amorphous InGaZnO4 of low density (4.75 g/cm³), Zn atom (bonded to 4 O; 3.42 Å from the defect) at interstitial H (charge +1; as a hydroxyl; nearest metals Zn at 2.5 Å, Ga at 2.6 Å, Zn at 2.6 Å, In at 2.6 Å and In at 2.8 Å) | r²SCAN (remark: not checked against measurements; a learned potential made the glass; without the cell's charged background, about 0.2 eV higher per unit of positive charge; with the core hole its sign may differ) | initial-state Zn 1s binding-energy shift (relative to its element's mean in the defect-free film) 0.24 eV | initial-state Zn 1s binding-energy shift (relative to the same atom without the defect) 0.25 eV